Computed values

When LaGe3 (Cmcm) is calculated with DFT-r2SCAN, the crystallographic density Dx is 6.37 g/cm3, the formation energy ΔEcp relative to the most competing phases is 79 meV/atom, the atomization energy per atom is 4.39 eV/atom and the D(EF) is 0.33 per eV per atom.